Computed values

We ran PBEsol on HSE06 geometries on the tantalum–zirconium complex (Ta_Hf–Zr_Hf) in ferroelectric orthorhombic HfO2 (charge 0, spin 1/2, about C1 symmetry, nucleus: Hf with 7 O at 2.04 to 2.25 Å, 3.52 Å from the atom with the most spin) (remark: hardly checked against measurements for such a metal; the electron may be partly the host's own; the isotropic part lacks core polarization) and found that its isotropic ¹⁷⁷Hf hyperfine coupling a is 10.5 MHz and its axial ¹⁷⁷Hf hyperfine coupling b (A∥ = a + 2b) is -0.30 MHz.